Within r2SCAN+D3(BJ), YTeBr (space group Pmmn) (remark: doubtful) is found to have a hole mass (harmonic mean over directions) of 0.501 m_e.
Cr4SeS7 (space group Cm) was studied in rVV10 (remark: doubtful: the gap is so narrow that the bands may be inverted), where its hole mass (harmonic mean over directions) equals 1.780 m_e.
Within LDA, CsRb3Te2 (space group P-4m2) is found to have a hole mass (harmonic mean over directions) of 1.979 m_e.
CaMg5Se6 (space group Cm) was studied in r²SCAN (remark: doubtful), where its hole mass (harmonic mean over directions) equals 0.794 m_e.
RaTiO3 (space group Pm-3m) was studied in LDA, where its hole mass (harmonic mean over directions) equals 0.534 m_e, its shear modulus (Hill average) equals 119.5 GPa, its Young's modulus (Hill average) equals 296.2 GPa, its elastic constant C11 equals 323.9 GPa and its elastic constant C12 equals 122.7 GPa.
Al3Y2GaN6 (space group P-6m2) was studied in GGA-PBEsol, where its hole mass (harmonic mean over directions) equals 1.429 m_e, its shear modulus (Hill average) equals 63.99 GPa, its Young's modulus (Hill average) equals 169.3 GPa, its elastic constant C11 equals 206.2 GPa and its elastic constant C12 equals 153.7 GPa.
Mg2Si2P3As (space group C2) was studied in MS1, where its hole mass (harmonic mean over directions) equals 0.381 m_e.
Within TASK, PbVAsO6 (space group P312) is found to have a hole mass (harmonic mean over directions) of 0.630 m_e.
K3Na3O2S (space group Cm) was studied in GGA-PBEsol (remark: doubtful), where its hole mass (harmonic mean over directions) equals 6.999 m_e.
Within mBEEF, NaScSSe (space group P3m1) (remark: doubtful) is found to have a hole mass (harmonic mean over directions) of 0.538 m_e.
Within PBEsol+D3(BJ), LiAg2Ga3O6 (space group C2/m) is found to have a hole mass (harmonic mean over directions) of 1.370 m_e.
Li2CuVS3Se (space group Cm) was studied in AM05 (remark: doubtful), where its hole mass (harmonic mean over directions) equals 1.600 m_e.
Within r2SCAN+SOC, ZnGaAlSeS2Te (space group P1) (remark: doubtful) is found to have a hole mass (harmonic mean over directions) of 0.831 m_e.
Ag2BiGaS4 (space group I-4) was studied in LDA, where its hole mass (harmonic mean over directions) equals 0.681 m_e.
Mg2Zn4Se3Te3 (space group P3m1) was studied in r²SCAN, where its hole mass (harmonic mean over directions) equals 0.385 m_e.
Within r²SCAN, Mg2HgZnS4 (space group P3m1) is found to have a hole mass (harmonic mean over directions) of 0.507 m_e.
RbMgP (space group P4/nmm) was studied in r²SCAN, where its hole mass (harmonic mean over directions) equals 0.766 m_e.
Rb2Cd2F4BrCl (space group I4mm) was studied in MS-PBEl (remark: doubtful), where its hole mass (harmonic mean over directions) equals 3.176 m_e.
Within SCAN, KInS2 (space group R3m) (remark: doubtful) is found to have a hole mass (harmonic mean over directions) of 0.834 m_e.
Within r2SCAN+D3(BJ), Na2CdTiO4 (space group I-4) is found to have a hole mass (harmonic mean over directions) of 2.840 m_e.
Within rev-vdW-DF2, Na2AgBi (space group Cmcm) is found to have a hole mass (harmonic mean over directions) of 0.310 m_e.
Within GGA-PBEsol, CoIr3Sb4S4 (space group R3) is found to have a hole mass (harmonic mean over directions) of 0.473 m_e, a shear modulus (Hill average) of 93.28 GPa, a Young's modulus (Hill average) of 232.3 GPa, an elastic constant C11 of 272.2 GPa and an elastic constant C12 of 89.88 GPa.
Bi2GaO4F (space group C2/m) was studied in r²SCAN, where its hole mass (harmonic mean over directions) equals 1.064 m_e.
InAl4SbAs4 (space group Imm2) was studied in GGA-PBEsol, where its hole mass (harmonic mean over directions) equals 0.186 m_e, its shear modulus (Hill average) equals 34.02 GPa, its Young's modulus (Hill average) equals 86.77 GPa, its Poisson's ratio (Hill average) equals 0.276 and its Vickers hardness (empirical estimate) equals 5.136 GPa.
Sc3GaAl2N6 (space group P-3m1) was studied in TASK, where its hole mass (harmonic mean over directions) equals 0.682 m_e.
Na2BiIO6 (space group Fm-3m) was studied in TASK, where its hole mass (harmonic mean over directions) equals 0.552 m_e.
Within BEEF-vdW, CsAuZnTe2 (space group Cmme) is found to have a hole mass (harmonic mean over directions) of 0.626 m_e.
Within GGA-PBEsol, KRb3Ge2As4 (space group Cm) is found to have a hole mass (harmonic mean over directions) of 0.855 m_e, a shear modulus (Hill average) of 9.07 GPa, a Young's modulus (Hill average) of 23.67 GPa, a highest zone-centre vibration of the computed cell of 267.3 cm⁻¹, an energy of mixing from Rb2GeAs2 and K2GeAs2 in the Ibam structure of 1.874 meV/atom and a Poisson's ratio (Hill average) of 0.304.
BeZn5Se6 (space group P3m1) was studied in GGA-PBEsol, where its hole mass (harmonic mean over directions) equals 0.304 m_e, its shear modulus (Hill average) equals 30.10 GPa, its Young's modulus (Hill average) equals 78.46 GPa, its elastic constant C11 equals 107.0 GPa and its elastic constant C12 equals 49.10 GPa.
Mg4InGaSb2N8 (space group Pm) was studied in r2SCAN+D3(BJ), where its hole mass (harmonic mean over directions) equals 0.523 m_e.
Within r2SCAN+SOC, YMoN3 (space group Pmc2_1) is found to have a hole mass (harmonic mean over directions) of 1.140 m_e.
CaMgSe2 (space group P4/mmm) was studied in r²SCAN, where its hole mass (harmonic mean over directions) equals 0.383 m_e.